At the SevenNet-l3i5 (machine-learned potential) level, Co3Ni in R-3m (remark: without LO-TO splitting) shows a highest-frequency Γ mode without LO–TO splitting of 281 1/cm.

According to PET-OMAD-S+D3(BJ) (machine-learned potential), AsS4Y in P-1 (remark: without LO-TO splitting) has a highest-frequency Γ mode without LO–TO splitting of 447 1/cm.

At the PET-MAD-S 1.6 (machine-learned potential) level, PtV4 in R-3m (remark: without LO-TO splitting) shows a highest-frequency Γ mode without LO–TO splitting of 304 1/cm.

At the DFT (PBEsol) level, Ag2Pt3 in R-3m (remark: without LO-TO splitting) shows a highest-frequency Γ mode without LO–TO splitting of 190 1/cm.

At the SevenNet-l3i5 (machine-learned potential) level, Al3CuNi2 in P4/mmm (remark: without LO-TO splitting) shows a highest-frequency Γ mode without LO–TO splitting of 326 1/cm.

At the SevenNet-0 (machine-learned potential) level, Ag2GeIn2O6 in C2/m (remark: without LO-TO splitting) shows a highest-frequency Γ mode without LO–TO splitting of 564 1/cm.

At the DFT (PBEsol) level, AlHf4Ni in P4/mcc (remark: without LO-TO splitting) shows a highest-frequency Γ mode without LO–TO splitting of 432 1/cm.

According to DFT (PBEsol), CoCu2Ru in P4/mmm (remark: without LO-TO splitting) has a highest-frequency Γ mode without LO–TO splitting of 268 1/cm.